Compound, Space group, System, Method, Remark, Defect formation enthalpy ΔH_f [eV]
monoclinic CdIn2S2Se2, C2, "neutral Cd monovacancy (V(Cd)), 35-atom cell, chemical potentials of the pure elements", r²SCAN, -, 4.00
hexagonal Hf3Cu2Zn3, P-62m, "neutral Cu monovacancy (V(Cu)), 24-atom cell, chemical potentials of the pure elements", GGA-PBEsol, -, 0.97
cubic Mg4As3, I-43d, "neutral As monovacancy (V(As)), 56-atom supercell, Mg-rich conditions", PET-MAD-S 1.6 (machine-learned potential), -, -1.76
monoclinic TaNb5P6, C2, "neutral P monovacancy (V(P)) (site 2 of 4), 36-atom cell, chemical potentials of the pure elements", HSE, doubtful: it includes the strain energy of another functional's geometry, 4.71
hexagonal SrNi2Ge, P63/mmc, "neutral interstitial Sr (Sr(i)), 32-atom cell, chemical potentials of the pure elements", vdW-DF-cx, doubtful: it includes the strain energy of another functional's geometry, 2.56
Ba3Zr2TaO9, P-3m1, "neutral Zr-on-Ba antisite (site 2 of 2), 30-atom cell, from the pure elements", SCAN+rVV10, doubtful: it includes the strain energy of another functional's geometry, 4.14
tetragonal LaScPd6, P4/mmm, "neutral La monovacancy (V(La)), 32-atom cell, chemical potentials of the pure elements", r²SCAN-L, doubtful: it includes the strain energy of another functional's geometry, 4.29
rhombohedral Mg2CdTeO6, R3, "neutral Mg monovacancy (V(Mg)) (site 2 of 2), 40-atom cell, chemical potentials of the pure elements", r²SCAN, -, 9.59
rhombohedral Cd6HgS4Se3, R3m, "neutral Hg antisite on the S site (Hg(S)) (site 1 of 4), 42-atom cell, chemical potentials of the pure elements", r²SCAN, doubtful, 3.70
tetragonal Cu3AsTe4, I-42m, "neutral As monovacancy (V(As)), 32-atom cell, chemical potentials of the pure elements", r²SCAN, -, 1.20
NiAgCu2Al6, Cm, "neutral Al vacancy (site 5 of 6), 30-atom cell, from the pure elements", GGA-PBEsol, -, 0.78
Ca2Rh3AgO8, R3m, "neutral Ca vacancy (6-fold site), 56-atom cell, from the pure elements", TM, doubtful: it includes the strain energy of another functional's geometry, 6.90
tetragonal Ca2Pt3InGa4, P-4m2, "neutral In antisite on the Ca site (In(Ca)), 30-atom cell, chemical potentials of the pure elements", HSE, doubtful: it includes the strain energy of another functional's geometry, 2.32
tetragonal CsRu2As2, I4/mmm, "neutral interstitial Ru (Ru(i)), 25-atom cell, chemical potentials of the pure elements", HSE, doubtful: it includes the strain energy of another functional's geometry, 2.73
In2GaTeSe2, -, "neutral Ga vacancy (next to 1 In, 2 Se and 1 Te) in a sheet, 36-atom cell, from the pure elements", r²SCAN, -, 2.15
Bi2Pd, Pa-3, "neutral Bi vacancy, 24-atom cell, Bi-rich", r²SCAN, -, 1.53
orthorhombic Ru5CuAl6, Immm, "neutral interstitial O (O(i)), 24-atom cell, chemical potentials of the pure elements", HSE, doubtful: it includes the strain energy of another functional's geometry, -0.53
Ti8Ru3Pd, P4/mmm, "neutral Pd vacancy, 48-atom cell, from the pure elements", SCAN+rVV10, doubtful: it includes the strain energy of another functional's geometry, 2.69
monoclinic TiMo6Co, C2/m, "neutral Co antisite on the Mo site (Co(Mo)) (next to 2 Co, 10 Mo and 2 Ti), 24-atom cell, chemical potentials of the pure elements", HSE, doubtful: it includes the strain energy of another functional's geometry, 0.11
hexagonal LaPt3Al2, P6/mmm, "neutral Al monovacancy (V(Al)), 36-atom cell, chemical potentials of the pure elements", HSE, doubtful: it includes the strain energy of another functional's geometry, 2.22
monoclinic Cd3Hg2ZnTe6, Pm, "neutral interstitial Te (Te(i)), 24-atom cell, chemical potentials of the pure elements", TPSS, doubtful: it includes the strain energy of another functional's geometry, 1.36
triclinic Ti2Sn3SSe9, P1, "neutral S antisite on the Se site (S(Se)) (site 8 of 9), 30-atom cell, chemical potentials of the pure elements", MS-PBEl, doubtful: it includes the strain energy of another functional's geometry, -0.17
Sn2SSe3, P3m1, "neutral Sn-on-S antisite (site 1 of 2), 36-atom cell, from the pure elements", PET-OMAD-S+D3(BJ) (machine-learned potential), doubtful: it relaxed to a cell whose proportions differ from the given one's by over 8%, 0.86
trigonal Ga3AlP2Sb2, P3m1, "neutral P antisite on the Al site (P(Al)), 32-atom cell, chemical potentials of the pure elements", r²SCAN, -, 2.10